We ran r2SCAN on As4HgSn2Zn [I-4, no. 82] and found that its cell volume per atom is 26.9 A^3/atom.